DFT results

| compound | space group | functional | remark | theoretical energy band gap [eV] |
|---|---|---|---|---|
| HfTcFeSb | F-43m, No. 216 | hybrid DFT (HSE06) | - | 1.21 |
| Mn$_{3}$RhSe$_{6}$ | R3, No. 146 | hybrid DFT (HSE06) | - | 0.00 |
| KFe3(CO3)4 | C2 | hybrid DFT (HSE06) | - | 1.03 |
| Cs$_{2}$NpF$_{8}$ | I4/mmm, No. 139 | hybrid DFT (HSE06) | - | 3.23 |
| YAuBi$_{2}$ | P4/nmm, No. 129 | r²SCAN+rVV10 | - | 0.00 |
| C20H19N | P-1 | hybrid DFT (HSE06) | - | 3.99 |
| ordered CuTe$_{0.25}$Se$_{0.75}$ | Pmn2$_{1}$, No. 31 | hybrid DFT (HSE06) | - | 0.00 |
| Mg$_{2}$GaCrN$_{4}$ | Pmn2$_{1}$, No. 31 | hybrid DFT (HSE06) | - | 1.94 |
| FePtSnO$_{6}$ | P4$_{2}$nm, No. 102 | hybrid DFT (HSE06) | - | 0.81 |
| CsZnF3 | P63/mmc | hybrid DFT (HSE06) | - | 7.28 |
| KAgFe$_{2}$Br$_{8}$ | P-3, No. 147 | hybrid DFT (HSE06) | - | 2.43 |
| K2LiSbS4 | I-42m | hybrid DFT (HSE06) | - | 3.50 |
| Ba$_{2}$PrNbO$_{6}$ | P2$_{1}$/c, No. 14 | hybrid DFT (HSE06) | 4f levels left out | 4.53 |
| Fr$_{3}$Am$_{2}$Cl$_{8}$ | P-1, No. 2 | r²SCAN+rVV10 | - | 0.00 |
| Au$_{5}$Ge$_{2}$Sb$_{2}$ | C2/m, No. 12 | DFT (r2SCAN) | - | 0.00 |
| LaYCrN$_{4}$ | P2$_{1}$/m, No. 11 | DFT (r2SCAN) | - | 1.65 |